First-principles data

| Formula | Symmetry | Method | Remark | Result |
|---|---|---|---|---|
| In2CuGa3O6 | C2/m | MACE-MPA-0 (machine-learned potential) | - | G_VRH 56.64 GPa; E_VRH 148.9 GPa; max. Γ phonon freq. (computed cell) 591.6 cm^-1; mixing energy relative to CuGaO2 and InGaO2 in the R-3m structure 36.20 meV per atom; ν (Hill average) 0.315; isotropic aggregate V_P 5.667 km s⁻¹ |
| Ta5W3 | Cmmm | PET-MAD-S 1.6 (machine-learned potential) | - | G_VRH 49.48 GPa; E_VRH 135.4 GPa; ν (Hill average) 0.368; isotropic aggregate V_P 3.666 km s⁻¹; transverse wave speed c_T in a polycrystalline solid 1.674 km s⁻¹; θ_D from elastic constants 218.0 K |
| BrCl2HRb4 | P2/m | DFT (PBEsol) | - | G_VRH 7.69 GPa; E_VRH 19.59 GPa; ν (Hill average) 0.274; isotropic aggregate V_P 2.898 km s⁻¹; transverse wave speed c_T in a polycrystalline solid 1.618 km s⁻¹ |
| AgAlSe4Si | I-4 | MACE-MPA-0 (machine-learned potential) | - | G_VRH 14.07 GPa; E_VRH 36.82 GPa; elastic stiffness c11 49.99 GPa; elastic stiffness c12 17.64 GPa; elastic stiffness c13 27.99 GPa; elastic stiffness c33 40.84 GPa |
| FeHf5S6 | P-31m | PET-OMat-S (machine-learned potential) | not the ground state | G_VRH 85.84 GPa; E_VRH 212.1 GPa; max. Γ phonon freq. (computed cell) 357.2 cm^-1; ν (Hill average) 0.235; isotropic aggregate V_P 5.113 km s⁻¹; transverse wave speed c_T in a polycrystalline solid 3.008 km s⁻¹ |
| Hg2PbSe4Zn | Pm | PET-MAD-S 1.6 (machine-learned potential) | - | G_VRH 12.23 GPa; E_VRH 32.94 GPa; ν (Hill average) 0.346; isotropic aggregate V_P 2.697 km s⁻¹; transverse wave speed c_T in a polycrystalline solid 1.308 km s⁻¹; θ_D from elastic constants 142.9 K |
| Mg3Se4Sn | Cmmm | PET-OMAD-S (machine-learned potential) | - | G_VRH 33.27 GPa; E_VRH 84.15 GPa; ν (Hill average) 0.265; isotropic aggregate V_P 4.654 km s⁻¹; transverse wave speed c_T in a polycrystalline solid 2.633 km s⁻¹; θ_D from elastic constants 311.4 K |
| CaLiAl | P-62m | PET-OMat-S (machine-learned potential) | doubtful: it relaxed to a cell whose proportions differ from the given one's by over 8% | G_VRH 9.00 GPa; E_VRH 24.39 GPa; elastic stiffness c11 38.36 GPa; elastic stiffness c12 29.07 GPa; elastic stiffness c13 22.80 GPa; elastic stiffness c33 30.42 GPa |
| Br2Cs2ORb2 | I4/mmm | BLYP+D3 | - | G_VRH 8.26 GPa; E_VRH 21.45 GPa; elastic stiffness c11 36.71 GPa; elastic stiffness c12 7.94 GPa; elastic stiffness c13 9.85 GPa |
| TeY5 | P4/mmm | DFT (PBEsol) | - | G_VRH 25.61 GPa; E_VRH 65.15 GPa; elastic stiffness c11 91.52 GPa; elastic stiffness c12 26.74 GPa; elastic stiffness c13 38.82 GPa; elastic stiffness c33 50.26 GPa |
| As2In7Sb5 | R3m | PET-OMAD-S+D3(BJ) (machine-learned potential) | - | G_VRH 20.92 GPa; E_VRH 54.84 GPa; elastic stiffness c11 80.99 GPa; elastic stiffness c12 33.22 GPa; elastic stiffness c13 29.96 GPa; elastic stiffness c33 86.47 GPa |
| 2H-AuAlO2 | P63/mmc | r2SCAN meta-GGA | - | G_VRH 78.46 GPa; E_VRH 207.7 GPa; elastic stiffness c11 331.7 GPa; elastic stiffness c12 103.6 GPa; elastic stiffness c13 102.8 GPa |